First-principles data

Q: What does transition-state theory on ωB97M(2)//PBE0-D3(BJ) give for the gas-phase reaction As(nPr)3 → AsH(nPr)2 + propene (remark: not checked against measurements)?
A: The log10 k∞ (s⁻¹) at 200 °C is -17.1, the log10 k∞ (s⁻¹) at 300 °C is -11.6 and the log10 k∞ (s⁻¹) at 400 °C is -7.8.

Task: estimate the transition-state theory on ωB97M(2)//PBE0-D3(BJ) result for the gas-phase reaction Nb(OEt)5 → Nb(OH)(OEt)4 + C2H4 (remark: not checked against measurements).
Answer: log10 k∞ (s⁻¹) at 200 °C -14.6, log10 k∞ (s⁻¹) at 300 °C -9.6 and log10 k∞ (s⁻¹) at 400 °C -6.0

Task: estimate the transition-state theory on CCSD(T)//PBE0-D3(BJ) result for the gas-phase reaction Hf(OMe)3(OiPr) → Hf(OH)(OMe)3 + propene (remark: not checked against measurements).
Answer: log10 k∞ (s⁻¹) at 200 °C -16.9, log10 k∞ (s⁻¹) at 300 °C -11.6 and log10 k∞ (s⁻¹) at 400 °C -7.8

Q: What does transition-state theory on PBE0-D3(BJ) give for the gas-phase reaction Li(NEt2) → LiH + EtN=CHMe (remark: not checked against measurements; the saddle lies below the separated products)?
A: The log10 k∞ (s⁻¹) at 200 °C is 1.4, the log10 k∞ (s⁻¹) at 300 °C is 4.4 and the log10 k∞ (s⁻¹) at 400 °C is 6.4.